Calculated properties

Within ωB97M-V/C-PCM//B3LYP-D4, aqueous Al-P scission with H3PO4 as the etching species (AlCl2(H2O)-PH2 cluster for AlP) (with 3 extra explicit water molecules and 1 M etchant, route where the new group first attaches to the metal) (remark: this method missed its lab check; includes the metal's uptake of water; the metal may hold too few waters) is found to have a Gibbs energy of the reactant complex relative to the separated reactants (25 °C) of -10.9 kJ/mol, a Gibbs energy of the first transition state relative to the separated reactants (H transfer, 25 °C) of -8.5 kJ/mol, a Gibbs energy of the first intermediate relative to the separated reactants (with the bond whole and no new group other than water on the metal, 25 °C) of -89.8 kJ/mol, a Gibbs energy of the second intermediate relative to the separated reactants (with the bond whole and a new group other than water on the metal, 25 °C) of -58.8 kJ/mol, a Gibbs energy of the third transition state relative to the separated reactants (H transfer, 25 °C) of -54.2 kJ/mol and a Gibbs energy of the third intermediate relative to the separated reactants (with the bond whole and a new group other than water on the metal, 25 °C) of -118.2 kJ/mol.
Within LC-ωPBE-D3(BJ)/SMD//B3LYP-D4, the aqueous oxidation of the Ge-Si bond of GeH2(SiH3)-SiH3 (a cluster model of SiGe) by H2O2 (2 further explicit waters, etchant at 1 mol/L, multistep oxidation) (remark: this method missed its lab check) is found to have a Gibbs energy of the reactant complex relative to the separated reactants (25 °C) of 26.4 kJ/mol, a Gibbs energy of the intermediate relative to the separated reactants (with the bond whole, 25 °C) of 127.5 kJ/mol, a Gibbs energy of the second transition state relative to the separated reactants (Ge-O forms, Ge-Si breaks, O-O breaks and H transfer, 25 °C) of 158.7 kJ/mol and a Gibbs energy of the product complex relative to the separated reactants (25 °C) of -393.3 kJ/mol.
Within DLPNO-CCSD(T)/CBS//B3LYP-D4 plus ωB97M-V/SMD solvation, the aqueous cleavage of the Ge-O bond of Ge(OH)3-OSiH3 (a cluster model of SiGe's oxide) by HF (no further explicit waters, etchant at 1 mol/L, associative path) (remark: this method missed its lab check) is found to have a Gibbs energy of the reactant complex relative to the separated reactants (25 °C) of 9.0 kJ/mol, a Gibbs energy of the first transition state relative to the separated reactants (Ge-F forms and H transfer, 25 °C) of 84.3 kJ/mol, a Gibbs energy of the first intermediate relative to the separated reactants (adduct, 25 °C) of 1.3 kJ/mol, a Gibbs energy of the second transition state relative to the separated reactants (H transfer, 25 °C) of 89.0 kJ/mol, a Gibbs energy of the second intermediate relative to the separated reactants (adduct, 25 °C) of 18.5 kJ/mol and a Gibbs energy of the third transition state relative to the separated reactants (Ge-O breaks, 25 °C) of 15.7 kJ/mol.
Si–Si bond cleavage in the silicon cluster model Si(SiH3)2(OH)-SiH3 by two HF molecules in aqueous solution (3 extra explicit H2O, [preassociated etchant] = 1 M, associative mechanism) was studied in ωB97M-V/SMD//B3LYP-D4 (remark: this method missed its lab check), where its Gibbs energy of the reactant complex relative to the separated reactants (25 °C) equals 29.3 kJ/mol.
Within LC-ωPBE-D3(BJ)/SMD//B3LYP-D4, NH2O⁻-induced splitting of Si(OSiH3)3-OH (SiO2 model cluster) at its Si–O bond under aqueous conditions (extra explicit waters: 3, etchant: 1 M, mechanism: associative) (remark: this method missed its lab check) is found to have a Gibbs energy of the reactant complex relative to the separated reactants (25 °C) of -28.9 kJ/mol, a Gibbs energy of the first transition state relative to the separated reactants (Si-O forms and H transfer, 25 °C) of 18.6 kJ/mol, a Gibbs energy of the intermediate relative to the separated reactants (adduct, 25 °C) of -6.6 kJ/mol, a Gibbs energy of the second transition state relative to the separated reactants (Si-O breaks, 25 °C) of 62.7 kJ/mol and a Gibbs energy of the product complex relative to the separated reactants (25 °C) of 42.4 kJ/mol.
nucleophilic cleavage of the Si–O bond in Si(OH)3-OH by aqueous F⁻ (microsolvated with 1 extra H2O, 1 mol·L⁻¹ etchant, associative (via adduct)) was studied in DLPNO-CCSD(T)/CBS//B3LYP-D4 plus ωB97M-V/SMD solvation (remark: this method missed its lab check; with so few waters the separated reactants lie too high, so the etchant seems too reactive), where its Gibbs energy of the reactant complex relative to the separated reactants (25 °C) equals -14.3 kJ/mol, its Gibbs energy of the first transition state relative to the separated reactants (Si-F forms, 25 °C) equals 1.6 kJ/mol, its Gibbs energy of the intermediate relative to the separated reactants (adduct, 25 °C) equals -15.4 kJ/mol, its Gibbs energy of the second transition state relative to the separated reactants (Si-O breaks and H transfer, 25 °C) equals 41.4 kJ/mol and its Gibbs energy of the product complex relative to the separated reactants (25 °C) equals -8.2 kJ/mol.
Ga–O bond scission in Ga(OH)2(H2O)–OSn(OH)3 (cluster model of In-, Ga-, Zn- or Sn-based oxides like IGZO or ITO) by HF in water (with 3 extra explicit water molecules and 1 M etchant, route where the new group first attaches to the metal) was studied in LC-ωPBE-D3(BJ)/SMD//B3LYP-D4 (remark: this method missed its lab check; includes the metal's uptake of water; the metal may hold too few waters; forms with a further bridge, which can be much lower, were left out), where its Gibbs energy of the reactant complex relative to the separated reactants (25 °C) equals -65.6 kJ/mol, its Gibbs energy of the first transition state relative to the separated reactants (Ga-F forms and 3 H transfers, 25 °C) equals -52.5 kJ/mol, its Gibbs energy of the second transition state relative to the separated reactants (Ga-O breaks, 25 °C) equals -54.5 kJ/mol and its Gibbs energy of the product complex relative to the separated reactants (25 °C) equals -63.1 kJ/mol.
Within PBE0-D3(BJ)/SMD//B3LYP-D4, Si–N bond cleavage by aqueous HF2⁻ in the silicon nitride cluster model Si(NH2)3-NH2 (microsolvated with 1 extra H2O, 1 mol·L⁻¹ etchant, associative (via adduct)) (remark: this method missed its lab check; with so few waters the separated reactants lie too high, so the etchant seems too reactive) is found to have a Gibbs energy of the reactant complex relative to the separated reactants (25 °C) of 21.5 kJ/mol, a Gibbs energy of the first transition state relative to the separated reactants (Si-F forms, 25 °C) of 61.2 kJ/mol, a Gibbs energy of the intermediate relative to the separated reactants (adduct, 25 °C) of -2.7 kJ/mol, a Gibbs energy of the second transition state relative to the separated reactants (Si-N breaks, 25 °C) of 23.8 kJ/mol and a Gibbs energy of the product complex relative to the separated reactants (25 °C) of -29.7 kJ/mol.
Within DLPNO-CCSD(T)/CBS//B3LYP-D4 plus ωB97M-V/SMD solvation, the SiH(OH)2-NHSiH3 + 2 HF reaction in water (Si–N cleavage, silicon nitride cluster model) (3 extra explicit H2O, [preassociated etchant] = 1 M, associative mechanism) (remark: this method missed its lab check) is found to have a Gibbs energy of the reactant complex relative to the separated reactants (25 °C) of 31.9 kJ/mol, a Gibbs energy of the first transition state relative to the separated reactants (Si-F forms, 25 °C) of 53.5 kJ/mol, a Gibbs energy of the intermediate relative to the separated reactants (adduct, 25 °C) of -9.4 kJ/mol and a Gibbs energy of the product complex relative to the separated reactants (25 °C) of -46.0 kJ/mol.
Within r2SCAN-D4/SMD//B3LYP-D4, the aqueous oxidation of the Si-H bond of Si(CH3)3-H (a cluster model of hydrogen-rich SiC or SiCO) by peracetic acid (3 further explicit waters, etchant at 1 mol/L, one-step oxidation) (remark: this method missed its lab check) is found to have a Gibbs energy of the reactant complex relative to the separated reactants (25 °C) of 21.8 kJ/mol, a Gibbs energy of the transition state relative to the separated reactants (Si-O forms, H-O forms, Si-H breaks, O-O breaks and 2 H transfers, 25 °C) of 66.8 kJ/mol and a Gibbs energy of the product complex relative to the separated reactants (25 °C) of -418.1 kJ/mol.
Within ωB97M-V/SMD//B3LYP-D4, the breaking of the Si-Ge bond in a cluster model of SiGe, Si(OH)2F-GeH3, on reaction with F⁻ in the aqueous phase (extra explicit waters: 3, etchant: 1 M, mechanism: associative) (remark: this method missed its lab check) is found to have a Gibbs energy of the reactant complex relative to the separated reactants (25 °C) of 12.0 kJ/mol, a Gibbs energy of the first transition state relative to the separated reactants (Si-F forms, 25 °C) of 23.8 kJ/mol, a Gibbs energy of the first intermediate relative to the separated reactants (adduct, 25 °C) of 1.9 kJ/mol, a Gibbs energy of the second transition state relative to the separated reactants (Si-Ge breaks, 25 °C) of 30.8 kJ/mol, a Gibbs energy of the second intermediate relative to the separated reactants (with the bond broken and a new group on the center, 25 °C) of 6.0 kJ/mol and a Gibbs energy of the third transition state relative to the separated reactants (H transfer, 25 °C) of 10.6 kJ/mol.
Hf–N bond breaking by HF(aq) aided by H3O⁺(aq) at an oxidized hafnium nitride surface (cluster model: Hf(OH)3-NH2) (with 3 extra waters treated explicitly, 1 mol L⁻¹ preassembled etchant, metal first coordinates the incoming group) was studied in ωB97M-V/SMD//B3LYP-D4 (remark: this method missed its lab check; includes the metal's uptake of water; the metal may hold too few waters), where its Gibbs energy of the reactant complex relative to the separated reactants (25 °C) equals -171.3 kJ/mol, its Gibbs energy of the first transition state relative to the separated reactants (Hf-F forms, 25 °C) equals -132.3 kJ/mol, its Gibbs energy of the intermediate relative to the separated reactants (with the bond whole and a new group other than water on the metal, 25 °C) equals -204.6 kJ/mol, its Gibbs energy of the second transition state relative to the separated reactants (Hf-N breaks, 25 °C) equals -164.4 kJ/mol and its Gibbs energy of the product complex relative to the separated reactants (25 °C) equals -215.9 kJ/mol.
Within DLPNO-CCSD(T)/CBS//B3LYP-D4 plus ωB97M-V/SMD solvation, the cleavage of the Si–Cl bond in Si(SiH3)3–Cl (a cluster model of halogen-etched silicon) by HF in aqueous solution (extra explicit waters: 2, etchant: 1 M, mechanism: associative) (remark: this method missed its lab check) is found to have a Gibbs energy of the reactant complex relative to the separated reactants (25 °C) of 35.9 kJ/mol, a Gibbs energy of the first transition state relative to the separated reactants (Si-F forms and H transfer, 25 °C) of 48.6 kJ/mol, a Gibbs energy of the intermediate relative to the separated reactants (adduct, 25 °C) of 41.9 kJ/mol, a Gibbs energy of the second transition state relative to the separated reactants (Si-Cl breaks and H transfer, 25 °C) of 76.0 kJ/mol and a Gibbs energy of the product complex relative to the separated reactants (25 °C) of 22.1 kJ/mol.
the aqueous cleavage of the Si-N bond of Si(NH2)2(OH)-NHSiH3 (a cluster model of silicon nitride) by acid hydrolysis with H3O⁺ (1 further explicit water, etchant at 1 mol/L, associative path) was studied in LC-ωPBE-D3(BJ)/SMD//B3LYP-D4 (remark: this method missed its lab check; with so few waters the separated reactants lie too high, so the etchant seems too reactive), where its Gibbs energy of the reactant complex relative to the separated reactants (25 °C) equals -41.1 kJ/mol, its Gibbs energy of the first transition state relative to the separated reactants (Si-O forms, 25 °C) equals -27.1 kJ/mol, its Gibbs energy of the first intermediate relative to the separated reactants (adduct, 25 °C) equals -36.8 kJ/mol, its Gibbs energy of the second transition state relative to the separated reactants (2 H transfers, 25 °C) equals -7.8 kJ/mol, its Gibbs energy of the second intermediate relative to the separated reactants (adduct, 25 °C) equals -98.8 kJ/mol and its Gibbs energy of the third transition state relative to the separated reactants (2 H transfers, 25 °C) equals -6.4 kJ/mol.
Within r2SCAN-D4/SMD//B3LYP-D4, the aqueous cleavage of the Si-H bond of Si(OSiH3)2(SiH3)-H (a cluster model of silicon's native oxide) by HF with H3O⁺ (3 extra explicit H2O, [preassociated etchant] = 1 M, associative mechanism) (remark: this method missed its lab check) is found to have a Gibbs energy of the reactant complex relative to the separated reactants (25 °C) of 39.3 kJ/mol, a Gibbs energy of the first transition state relative to the separated reactants (Si-F forms and 2 H transfers, 25 °C) of 67.4 kJ/mol, a Gibbs energy of the intermediate relative to the separated reactants (adduct, 25 °C) of 63.3 kJ/mol, a Gibbs energy of the second transition state relative to the separated reactants (Si-H breaks and H transfer, 25 °C) of 67.2 kJ/mol and a Gibbs energy of the product complex relative to the separated reactants (25 °C) of -77.8 kJ/mol.
Within ωB97M-V/C-PCM//B3LYP-D4, the aqueous cleavage of the Si-N bond of Si(NH2)F2-NHSiH3 (a cluster model of silicon nitride) by H2PO4⁻ (3 further explicit waters, etchant at 1 mol/L, associative path) (remark: this method missed its lab check) is found to have a Gibbs energy of the reactant complex relative to the separated reactants (25 °C) of 19.3 kJ/mol, a Gibbs energy of the first transition state relative to the separated reactants (Si-O forms and H transfer, 25 °C) of 31.3 kJ/mol, a Gibbs energy of the first intermediate relative to the separated reactants (adduct, 25 °C) of -35.4 kJ/mol, a Gibbs energy of the second transition state relative to the separated reactants (Si-O forms, 25 °C) of 0.6 kJ/mol, a Gibbs energy of the second intermediate relative to the separated reactants (adduct, 25 °C) of -16.4 kJ/mol and a Gibbs energy of the third transition state relative to the separated reactants (H transfer, 25 °C) of 2.7 kJ/mol.
Within ωB97M-V/C-PCM//B3LYP-D4, Ge–H bond oxidation in Ge(GeH3)F2-H (germanium cluster model) by aqueous peracetic acid (PAA) (multistep oxidation in 1 M etchant with 3 extra explicit solvent waters) (remark: this method missed its lab check) is found to have a Gibbs energy of the reactant complex relative to the separated reactants (25 °C) of 23.4 kJ/mol, a Gibbs energy of the intermediate relative to the separated reactants (adduct, 25 °C) of 50.5 kJ/mol and a Gibbs energy of the product complex relative to the separated reactants (25 °C) of -355.5 kJ/mol.
Within r2SCAN-D4/SMD//B3LYP-D4, HF2⁻-induced splitting of Si(OSiH3)(OH)2-OSiH3 (SiO2 model cluster) at its Si–O bond under aqueous conditions (no extra explicit H2O, [etchant] = 1 M, associative mechanism) (remark: this method missed its lab check; with so few waters the separated reactants lie too high, so the etchant seems too reactive) is found to have a Gibbs energy of the reactant complex relative to the separated reactants (25 °C) of -13.2 kJ/mol, a Gibbs energy of the first transition state relative to the separated reactants (Si-F forms, 25 °C) of 24.6 kJ/mol, a Gibbs energy of the intermediate relative to the separated reactants (adduct, 25 °C) of 10.1 kJ/mol, a Gibbs energy of the second transition state relative to the separated reactants (Si-O breaks and H transfer, 25 °C) of 25.2 kJ/mol and a Gibbs energy of the product complex relative to the separated reactants (25 °C) of -7.3 kJ/mol.
Within LC-ωPBE-D3(BJ)/SMD//B3LYP-D4, the aqueous cleavage of the Si-N bond of Si(NHSiH3)2(NH2)-NHSiH3 (a cluster model of silicon nitride) by water (helped by NH3) (3 further explicit waters, etchant at 1 mol/L, associative path) (remark: this method missed its lab check) is found to have a Gibbs energy of the reactant complex relative to the separated reactants (25 °C) of 22.3 kJ/mol, a Gibbs energy of the first transition state relative to the separated reactants (Si-O forms and H transfer, 25 °C) of 60.3 kJ/mol, a Gibbs energy of the first intermediate relative to the separated reactants (adduct, 25 °C) of 63.6 kJ/mol, a Gibbs energy of the second transition state relative to the separated reactants (H transfer, 25 °C) of 62.0 kJ/mol, a Gibbs energy of the second intermediate relative to the separated reactants (adduct, 25 °C) of 8.0 kJ/mol and a Gibbs energy of the third transition state relative to the separated reactants (H transfer, 25 °C) of 57.5 kJ/mol.
Within ωB97M-V/SMD//B3LYP-D4, the aqueous oxidation of the Si-B bond of SiF3-BH3⁻ (a cluster model of boron-doped silicon) by peracetic acid (multistep oxidation in 1 M etchant with 3 extra explicit solvent waters) (remark: this method missed its lab check) is found to have a Gibbs energy of the reactant complex relative to the separated reactants (25 °C) of 25.8 kJ/mol, a Gibbs energy of the intermediate relative to the separated reactants (adduct, 25 °C) of 94.6 kJ/mol, a Gibbs energy of the second transition state relative to the separated reactants (B-O forms, Si-B breaks, O-O breaks and H transfer, 25 °C) of 116.4 kJ/mol and a Gibbs energy of the product complex relative to the separated reactants (25 °C) of -430.9 kJ/mol.
the aqueous cleavage of the Si-C bond of Si(OH)3-CF3 (a cluster model of a low-k film, as made or after a plasma) by water (3 further explicit waters, in pure water, associative path) was studied in LC-ωPBE-D3(BJ)/SMD//B3LYP-D4 (remark: this method missed its lab check), where its Gibbs energy of the reactant complex relative to the separated reactants (25 °C) equals 6.9 kJ/mol, its Gibbs energy of the first transition state relative to the separated reactants (Si-O forms, 25 °C) equals 29.0 kJ/mol, its Gibbs energy of the intermediate relative to the separated reactants (adduct, 25 °C) equals 23.0 kJ/mol, its Gibbs energy of the second transition state relative to the separated reactants (Si-C breaks and 2 H transfers, 25 °C) equals 105.1 kJ/mol and its Gibbs energy of the product complex relative to the separated reactants (25 °C) equals -100.2 kJ/mol.
Within r2SCAN-D4/SMD//B3LYP-D4, Si-N scission by H3PO4 (aqueous, H-rich nitride or polysilazane cluster model SiH3-NHSiH3) (extra explicit waters: 3, etchant: 1 M, mechanism: associative) (remark: this method missed its lab check) is found to have a Gibbs energy of the reactant complex relative to the separated reactants (25 °C) of 24.6 kJ/mol, a Gibbs energy of the intermediate relative to the separated reactants (adduct, 25 °C) of -2.2 kJ/mol, a Gibbs energy of the second transition state relative to the separated reactants (Si-N breaks, 25 °C) of 10.5 kJ/mol and a Gibbs energy of the product complex relative to the separated reactants (25 °C) of -31.2 kJ/mol.
Within ωB97M-V/SMD//B3LYP-D4, NH4⁺-assisted cleavage by F⁻ of the Si–Ge bond in a Si(GeH3)3-GeH3 cluster representing SiGe in water (3 extra explicit H2O, [preassociated etchant] = 1 M, associative mechanism) (remark: this method missed its lab check) is found to have a Gibbs energy of the reactant complex relative to the separated reactants (25 °C) of 26.9 kJ/mol, a Gibbs energy of the first transition state relative to the separated reactants (Si-F forms, 25 °C) of 74.7 kJ/mol, a Gibbs energy of the first intermediate relative to the separated reactants (adduct, 25 °C) of 63.3 kJ/mol, a Gibbs energy of the second transition state relative to the separated reactants (Si-Ge breaks, 25 °C) of 90.4 kJ/mol, a Gibbs energy of the second intermediate relative to the separated reactants (with the bond broken and a new group on the center, 25 °C) of 85.4 kJ/mol and a Gibbs energy of the third transition state relative to the separated reactants (2 H transfers, 25 °C) of 120.5 kJ/mol.
the aqueous cleavage of the Si-O bond of Si(OH)3-OH by water (helped by H2PO4⁻) (extra explicit waters: 3, etchant: 1 M, mechanism: associative) was studied in PBE0-D3(BJ)/SMD//B3LYP-D4 (remark: this method missed its lab check), where its Gibbs energy of the reactant complex relative to the separated reactants (25 °C) equals -5.8 kJ/mol, its Gibbs energy of the first intermediate relative to the separated reactants (adduct, 25 °C) equals 54.0 kJ/mol, its Gibbs energy of the second transition state relative to the separated reactants (H transfer, 25 °C) equals 54.3 kJ/mol, its Gibbs energy of the second intermediate relative to the separated reactants (adduct, 25 °C) equals 46.2 kJ/mol, its Gibbs energy of the third transition state relative to the separated reactants (Si-O breaks, 25 °C) equals 56.9 kJ/mol and its Gibbs energy of the product complex relative to the separated reactants (25 °C) equals 3.7 kJ/mol.